{"compound": "HfMoFe4", "space_group": "F-43m", "system": "scandium-on-hafnium substitution (Sc_Hf), on 1 of 4 sublattice sites", "method": "DFT-r2SCAN", "density of electronic states g(E) within roughly 0.4 eV on either side of the Fermi level [states/eV per atom]": 0.803, "spin polarization near EF [%]": 36.26, "highest spin magnetic moment among all atomic sites [μB]": 2.588}